First-principles data

Formula & Space group & Case & Method & Result \\
\hline
Li₃AuS₂ & Ibam & (1 2 1) face, terminated by a half-occupied layer of Au over Li & r2SCAN & vertical relaxation of surface gold (negative towards the centre of the slab) -1.27 angstrom \\
LTO La₂NiO₄ & - & (1 1 0) face, terminated by a half-occupied layer of Ni over La & r2SCAN+U & vertical relaxation of surface nickel (negative towards the centre of the slab) -0.27 angstrom \\
Hf4NiP & P4/mcc & (001) surface, ending in half a plane of NiP over 4 Hf & r2SCAN & vertical relaxation of surface nickel (negative towards the centre of the slab) -0.14 angstrom; vertical relaxation of surface phosphorus (negative towards the centre of the slab) -0.26 angstrom \\
NASICON-type BaTi₄(PO₄)₆ & - & (10-11) face, terminated by O over O, PO₂ and Ti & r2SCAN & vertical relaxation of surface oxygen (negative towards the centre of the slab) 0.10 angstrom \\
Nd3UO6Cl3 & P63/m & (11-20) surface, ending in Cl over Cl, half a plane of Nd, 2 O and Nd & r2SCAN & vertical relaxation of surface chlorine (negative towards the centre of the slab) 0.02 angstrom \\
Li₅NbO₅ & C2/m & (0 0 1) face, terminated by a half-occupied layer of Li over Li and O & r2SCAN & vertical relaxation of surface lithium (negative towards the centre of the slab) -0.23 angstrom \\
cation-ordered orthorhombic ZnTiN₂ & - & (1 1 0) face, terminated by TiN over N & r2SCAN & vertical relaxation of surface nitrogen (negative towards the centre of the slab) 0.11 angstrom; vertical relaxation of surface titanium (negative towards the centre of the slab) -0.05 angstrom \\
beta-B₂O₃ & - & (0 1 0) face, terminated by O over B & r2SCAN & vertical relaxation of surface oxygen (negative towards the centre of the slab) -0.04 angstrom \\
Y₅Ir₂O₁₂ & C2/m & (1 0 0) face, terminated by 2 Y over 2 O & r2SCAN & vertical relaxation of surface yttrium (negative towards the centre of the slab) -0.32 angstrom \\
SrCu₂O₃ & Cmmm & (0 0 1) face, terminated by a half-occupied layer of Sr over Cu₂O₃ & r2SCAN & vertical relaxation of surface strontium (negative towards the centre of the slab) -0.26 angstrom \\
BaCu₃InS₄ & Ama2 & (1 0 0) face, terminated by a half-occupied layer of Ba over S & r2SCAN & vertical relaxation of surface barium (negative towards the centre of the slab) -0.39 angstrom \\
Os₄Al₁₃ & C2/m & (0 0 1) face, terminated by Al over Al and Al & r2SCAN & vertical relaxation of surface aluminum (negative towards the centre of the slab) -0.19 angstrom \\
T-YTaO4 & I41/a & (101) surface, ending in O over Y & r2SCAN & vertical relaxation of surface oxygen (negative towards the centre of the slab) 0.06 angstrom \\
RhIr₃ & I4/mmm & (1 0 1) face, terminated by a half-occupied layer of Rh over Ir & r2SCAN & vertical relaxation of surface rhodium (negative towards the centre of the slab) -0.19 angstrom \\
V₃O₇ & C2/c & (1 0 0) face, terminated by O over O and VO & r2SCAN+U & vertical relaxation of surface oxygen (negative towards the centre of the slab) -0.14 angstrom \\
YHfRu₂ & P4/mmm & (0 0 1) face, terminated by a half-occupied layer of Y over Ru & r2SCAN & vertical relaxation of surface yttrium (negative towards the centre of the slab) -0.26 angstrom \\
Pd5AlGe & P4/mmm & (001) surface, ending in half a plane of Ge over 2 Pd & r2SCAN & vertical relaxation of surface germanium (negative towards the centre of the slab) -0.35 angstrom \\
cubic Sr2Si & Fm-3m & (331) surface, ending in Sr over Si & r2SCAN & vertical relaxation of surface strontium (negative towards the centre of the slab) -0.04 angstrom \\
TaCo₂B & P2₁/c & (0 1 0) face, terminated by 2 Co over TaB & r2SCAN & vertical relaxation of surface cobalt (negative towards the centre of the slab) -0.07 angstrom \\
B2 FeCo & - & (1 1 1) face, terminated by a half-occupied layer of Fe over Co & r2SCAN & vertical relaxation of surface iron (negative towards the centre of the slab) -0.14 angstrom \\
CsCl-type CsI & Pm-3m & (1 1 0) face, terminated by CsI over CsI & r2SCAN+rVV10 & vertical relaxation of surface iodine (negative towards the centre of the slab) 0.01 angstrom; vertical relaxation of surface cesium (negative towards the centre of the slab) -0.06 angstrom \\
Ba₆Os₂ON₆ & R-3 & (10-11) face, terminated by N over Ba and OsN & r2SCAN & vertical relaxation of surface nitrogen (negative towards the centre of the slab) -0.38 angstrom \\
orthorhombic Np & - & (0 1 0) face, terminated by Np over Np & r2SCAN & vertical relaxation of surface neptunium (negative towards the centre of the slab) -0.04 angstrom \\
ordered Cd₀.₅Zn₀.₅S & I-42d & (1 0 2) face, terminated by S over Cd₂Zn₂S₂ & r2SCAN & vertical relaxation of surface sulfur (negative towards the centre of the slab) 0.12 angstrom \\